Computed values

| Crystal | Symmetry | System | Theory | Remark | Result | experiment |
|---|---|---|---|---|---|---|
| double perovskite La2FeCoO6 | R-3 | uniaxial strain ε = -1.5% along [0001] | DFT (PBEsol) | - | net magnetic moment 0.5 μB per atom | - |
| Ni5AgCu4Bi2 | Cm | - | DFT (PBEsol) | - | volume 13 Å³ per atom | - |
| Ni4Cu5 | I4/mmm | - | PBEsol+DMFT | - | largest lasting moment of a d shell in the paramagnet 0.239 μB; largest instantaneous moment of a d shell 0.996 μB; mass enhancement of the quasiparticles 1.897 | - |
| CuZnGaSe3 | Cc | - | PET-OMat-S (machine-learned potential) | - | formation energy -0.5 eV per atom | - |
| Pt3Te2 | R32 | - | DFT (PBEsol) | - | lowest optical phonon at the zone centre (negative if imaginary) 100.6 cm⁻¹ | - |
| BaSnHf2O6 | Fm-3m | - | r2SCAN+rVV10 | - | volume 14 Å³ per atom | - |
| VZrS2Se2 | P-3m1 | at 2 GPa | HSE06 hybrid DFT | - | largest spin moment on one atom 1.359 μB | - |
| CaTiMnP2 | I-4m2 | - | PET-OMat-S (machine-learned potential) | doubtful: it relaxed to a cell whose proportions differ from the given one's by over 8% | volume 18 Å³ per atom | - |
| Al5As3Se3 | Pmm2 | at 1 GPa | r2SCAN meta-GGA | - | calculated smallest direct gap 1.611 eV | - |
| C14H4S12 | P-1 | - | optB88-vdW | - | calculated band gap 1.2 eV | - |
| In2Sn7 | P-31m | +0.5% biaxial strain in the (0001) plane | PET-OMAD-S (machine-learned potential) | - | volume 26 Å³ per atom | - |
| WMo4Si3 | I4/mcm | +2.25% shear strain between [100] and [001] | r2SCAN meta-GGA | - | density of states within about 0.4 eV of the Fermi level 0.615 states/eV per atom; energy relative to the unstrained cell 2.499 meV/atom; shear stress 2.497 GPa | - |
| GaBiSe2Te | P3m1 | -0.8% biaxial strain in the (0001) plane | PBEsol+D3(BJ) | - | calculated band gap 0.0 eV | - |
| Ni3Cu7 | C2/m | +3% biaxial strain in (010), no Poisson relaxation | DFT (PBEsol) | - | density of states within about 0.2 eV of the Fermi level 0.668 states/eV per atom; energy relative to the unstrained cell 21.21 meV/atom; mean in-plane stress, positive in tension 9.951 GPa | - |
| Nb5VCoAg | Pmm2 | - | r2SCAN meta-GGA | - | volume 16 Å³ per atom | - |
| YLu2Sc3Pd6 | Immm | uniaxial strain ε = +0.5% along [001] | r2SCAN meta-GGA | - | lattice constant a 4.762 Å; lattice constant b 6.728 Å; lattice constant c 14.39 Å; density 8.731 g/cm³; mean distance to the nearest neighbour 2.889 Å; shortest distance from Y to its first shell of neighbours 2.945 Å | - |
| SnTiPtSe6 | P312 | - | rev-vdW-DF2 | - | volume 24 Å³ per atom | - |
| Sr2ZrPdO6 | P4/mmm | P4/mmm ordering, 67% unlike pairs | mBEEF | doubtful: it includes the strain energy of another functional's geometry | energy relative to the Fm-3m order 46.09 meV/atom | - |
| Pb2AuO2I | R-3m | - | DFT (PBEsol) | - | static dielectric constant 20 | - |
| Fe3In | Fm-3m | - | PBEsol+SOC | - | density of states within about 0.2 eV of the Fermi level 1.069 states/eV per atom; largest spin moment on one atom 2.458 μB; largest orbital moment on one atom, in size 0.092 μB | - |
| Zr2CoSb | P21/m | - | HSE06 hybrid DFT | - | lowest optical phonon at the zone centre (negative if imaginary) 89.61 cm⁻¹ | - |
| ZrO2 | Pca21 | (010) biaxial strain, ε = +3% | HSE06 hybrid DFT | - | calculated band gap 5.5 eV | unstrained ZrO2 (phase not stated): band gap 5.6 eV |
| C10H12As2 | P-1 | - | r2SCAN+D3(BJ) | - | volume 11 Å³ per atom | - |
| Li9BiSb2 | Immm | +1.5% biaxial strain in the (001) plane | DFT (PBEsol) | - | hole mass (harmonic mean over directions) 0.262 m_e; energy relative to the unstrained cell 2.105 meV/atom; mean in-plane stress, positive in tension 1.242 GPa | - |
| Ag5Te2Cl | C2/m | with the lattice vectors of Ag5Se2Cl | HSE06 hybrid DFT | - | calculated smallest direct gap 1.700 eV; hole mass (harmonic mean over directions) 0.418 m_e | - |
| W2GaC | R3m | - | RPA@r2SCAN | - | formation energy 0.1 eV per atom | - |
| AgAlPbSe4 | I-4 | - | PET-OMAD-S (machine-learned potential) | - | lowest optical phonon at the zone centre (negative if imaginary) 45.31 cm⁻¹ | - |
| BaSrTi2O6 | P4mm | - | rev-vdW-DF2 | - | calculated band gap 1.9 eV | Ba0.5Sr0.5TiO3 (alloy, Pm-3m): optical gap 3.96 eV (film) |
| ordered Mg2PCl0.5I0.5 | R-3m | - | HSE06 hybrid DFT | - | calculated band gap 1.8 eV | - |
| MnFePtNi | Pmmm | - | DFT (PBEsol) | - | formation energy -0.2 eV per atom | - |
| LaNiBi | P63/mmc | - | PET-OMat-S (machine-learned potential) | - | formation energy -0.6 eV per atom | - |
| NaNbO2 | P-6m2 | - | MACE-MPA-0 (machine-learned potential) | - | bulk modulus 140 GPa | - |